First-principles data

r2SCAN predicts that a (1 3 1)-oriented Nb3Be3Ga2 surface [Cmcm, #63] has a surface formation energy of 2.5 J m⁻². r2SCAN predicts that a (11-20)-oriented Hf3Cu4Si2 surface [P-62m, #189] has a surface formation energy of 2.2 J m⁻². r2SCAN gives a (1 3 1)-oriented TmPdGa2 surface [Cmcm, #63] a surface formation energy of 1.4 J m⁻². r2SCAN+U gives the (01-15) surface of Ni5O8 [R-3m] (remark: may be polar) a surface formation energy of 1.2 J m⁻². r2SCAN gives a (0 4 1)-oriented ScSnH surface [Cmcm, #63] a surface formation energy of 0.4 J m⁻². r2SCAN predicts that a (1 0 0)-oriented BaZnAsF surface [P4/nmm, #129] has a surface formation energy of 0.6 J m⁻². r2SCAN+rVV10 gives a (1 0 0)-oriented Ag2HgSnSeS3 surface [P1, #1] (remark: perhaps lowered by a distortion) a surface formation energy of 0.4 J m⁻². PBEsol gives a (0001)-oriented D019 ZrNi3 surface (no spin) a surface formation energy of 2.2 J m⁻². r2SCAN+rVV10 gives a (2 0 3)-oriented Pb5Te7 surface [C2/m, #12] (remark: perhaps lowered by a distortion) a surface formation energy of 0.2 J m⁻². PBEsol predicts that the (210) surface of A15 Nb3Os [Pm-3n] has a surface formation energy of 2.9 J m⁻². r2SCAN gives a (0 1 0)-oriented Mg8In7WF40 surface [C2, #5] a surface formation energy of 0.5 J m⁻². r2SCAN+rVV10 predicts that the (010) surface of Hg3Bi4Sb2 [P-1] (remark: perhaps lowered by a distortion) has a surface formation energy of 0.4 J m⁻². r2SCAN+rVV10 predicts that the (201) surface of ThSc3P4 [Cmmm] has a surface formation energy of 1.0 J m⁻². r2SCAN gives a (3 3 1)-oriented half-Heusler MgCuSn surface a surface formation energy of 1.0 J m⁻². r2SCAN predicts that a (1 2 3)-oriented Fe5Co6Ge surface [Immm, #71] has a surface formation energy of 2.4 J m⁻². r2SCAN gives a (1 1 1)-oriented Rh surface a surface formation energy of 2.3 J m⁻². r2SCAN predicts that a (1 1 2)-oriented ScNb2Al4 surface [I4/mmm, #139] has a surface formation energy of 1.9 J m⁻². r2SCAN+rVV10 predicts that the (101) surface of CNSOF5 [Pnma] has a surface formation energy of 0.2 J m⁻². r2SCAN+rVV10 gives the (100) surface of Cs2Ge2S5 [C2/c] a surface formation energy of 0.2 J m⁻². r2SCAN+D4 predicts that the (001) surface of Ta3Te2 [P-4m2] has a surface formation energy of 0.2 J m⁻². r2SCAN gives the (0001) surface of Sc18Mo2TeO36 [P-3] a surface formation energy of 0.9 J m⁻². r2SCAN predicts that a (3 3 1)-oriented AuZnGa surface [F-43m, #216] has a surface formation energy of 0.9 J m⁻². r2SCAN+rVV10 gives a (3 1 0)-oriented CdSc2Se4 surface [Fd-3m, #227] a surface formation energy of 0.8 J m⁻². r2SCAN gives a (1 3 0)-oriented V5SiC2 surface [Cmcm, #63] a surface formation energy of 2.2 J m⁻².